Simulation summary

titanium tin carbide [R3m], in the Ti₂GaC lattice / HSE06 hybrid DFT / electronic DOS in a window of about ±0.2 eV centered on the Fermi energy: 0.291 states/eV per atom / mean carrier speed at the Fermi energy: 6.675 10⁵ m/s
TiAuZn2 [P4/mmm] / HISS+SOC / electronic DOS in a window of about ±0.2 eV centered on the Fermi energy: 0.434 states/eV per atom / mean carrier speed at the Fermi energy: 6.598 10⁵ m/s
TiPd7 [I4/mmm], -1.2% biaxial strain in the (100) plane / HSE06 hybrid DFT / electronic DOS in a window of about ±0.2 eV centered on the Fermi energy: 0.497 states/eV per atom / E(ε) − E(0): 2.731 meV atom⁻¹ / mean in-plane normal stress in the tension-positive convention: -2.168 GPa
Ge₅C [P3m1] / rMGGAC / electronic DOS in a window of about ±0.2 eV centered on the Fermi energy: 0.067 states/eV per atom
NiSi [P4/nmm] / WC / electronic DOS in a window of about ±0.2 eV centered on the Fermi energy: 0.289 states/eV per atom / mean carrier speed at the Fermi energy: 5.758 10⁵ m/s
Rh2Ga2Ge [P-3m1] / DFT (PBEsol) / electronic DOS in a window of about ±0.2 eV centered on the Fermi energy: 0.522 states/eV per atom / G_VRH: 48.10 GPa / Hill Young's modulus E_H: 131.0 GPa / C11: 217.1 GPa / C12: 118.9 GPa / C13: 130.5 GPa
NbRu2Al [Fm-3m], -0.8% uniaxial strain along [001] / DFT-LDA / electronic DOS in a window of about ±0.2 eV centered on the Fermi energy: 0.090 states/eV per atom / E(ε) − E(0): 0.956 meV atom⁻¹ / uniaxial stress σ (positive in tension): -2.778 GPa
TiTaGe [P4/nmm] / DFT-LDA / electronic DOS in a window of about ±0.2 eV centered on the Fermi energy: 0.574 states/eV per atom
FePtMnNi₅ [P4/mmm] / DFT (PBEsol) / electronic DOS in a window of about ±0.2 eV centered on the Fermi energy: 1.102 states/eV per atom / spin polarisation near the Fermi level: -44.66 % / G_VRH: 103.7 GPa / Hill Young's modulus E_H: 268.6 GPa / C11: 305.9 GPa / C12: 176.6 GPa
NiCu₂Sn₄ [C2/m], +1% strain applied along the [001] axis / r2SCAN meta-GGA / electronic DOS in a window of about ±0.2 eV centered on the Fermi energy: 0.334 states/eV per atom / E(ε) − E(0): 0.638 meV atom⁻¹ / uniaxial stress σ (positive in tension): 1.011 GPa
Hf2Nb2CN3 [Cmmm] / GAM / electronic DOS in a window of about ±0.2 eV centered on the Fermi energy: 0.318 states/eV per atom
La₄Pd₂Zn₂BC [I4/mmm], -2.4% strain applied along the [100] axis / DFT (PBEsol) / electronic DOS in a window of about ±0.2 eV centered on the Fermi energy: 0.669 states/eV per atom / E(ε) − E(0): 1.990 meV atom⁻¹ / uniaxial stress σ (positive in tension): -1.093 GPa
Pt₃Pd₅ [R3̄m] / HSE06 hybrid DFT / electronic DOS in a window of about ±0.2 eV centered on the Fermi energy: 1.397 states/eV per atom
TaNb₃AsBi₃ [Pmm2] / rev-vdW-DF2 / electronic DOS in a window of about ±0.2 eV centered on the Fermi energy: 0.294 states/eV per atom
La₂Al₂S [R3̄m], in the La₂Al₂Se lattice / DFT (PBEsol) / electronic DOS in a window of about ±0.2 eV centered on the Fermi energy: 0.415 states/eV per atom / isotropically averaged Drude plasma energy: 2.621 eV / ħω_p,ab: 2.587 eV / Drude plasma frequency for light polarized along c: 2.689 eV / ρ × λ (directional average): 32.05 10⁻¹⁶ Ω m² / ρλ figure of merit for basal-plane transport: 33.11 10⁻¹⁶ Ω m²
VTiSi₂C₄ [P3m1] / r2SCAN meta-GGA (remark: doubtful: the average over energy may be far from the value at the Fermi level itself, and can even change the other way) / electronic DOS in a window of about ±0.2 eV centered on the Fermi energy: 0.280 states/eV per atom
Hf₂VSe₄Te₂ [P3m1] / rVV10 / electronic DOS in a window of about ±0.2 eV centered on the Fermi energy: 0.418 states/eV per atom / spin polarisation near the Fermi level: 60.09 % / G_VRH: 18.64 GPa / Hill Young's modulus E_H: 47.08 GPa / C11: 84.16 GPa / C12: 28.94 GPa
Zr₂AuCu [P4/mmm] / vdW-DF3-opt2 (remark: doubtful) / electronic DOS in a window of about ±0.2 eV centered on the Fermi energy: 1.139 states/eV per atom
Ta₃W [P4/mmm] / BLYP / electronic DOS in a window of about ±0.2 eV centered on the Fermi energy: 1.156 states/eV per atom / mean carrier speed at the Fermi energy: 5.440 10⁵ m/s
ordered BaSn₀.₅Ge₀.₅ [Amm2], under biaxial strain of +2.25% in the (001) plane / r2SCAN meta-GGA / electronic DOS in a window of about ±0.2 eV centered on the Fermi energy: 0.271 states/eV per atom / mean carrier speed at the Fermi energy: 3.371 10⁵ m/s / E(ε) − E(0): 7.228 meV atom⁻¹ / mean in-plane normal stress in the tension-positive convention: 1.413 GPa
Y3Ru2Cd [P4/mmm] / DFT-LDA / electronic DOS in a window of about ±0.2 eV centered on the Fermi energy: 0.654 states/eV per atom
Rh2CuPb [Fm-3m] / r2SCAN meta-GGA / electronic DOS in a window of about ±0.2 eV centered on the Fermi energy: 0.387 states/eV per atom / mean carrier speed at the Fermi energy: 5.292 10⁵ m/s
Ta₄Pt₃ [P6/mmm] / optB86b-vdW / electronic DOS in a window of about ±0.2 eV centered on the Fermi energy: 0.579 states/eV per atom
Ta₂Pb [I4/mmm], under biaxial strain of -2.4% in the (110) plane / M06-SX / electronic DOS in a window of about ±0.2 eV centered on the Fermi energy: 0.240 states/eV per atom / mean carrier speed at the Fermi energy: 7.673 10⁵ m/s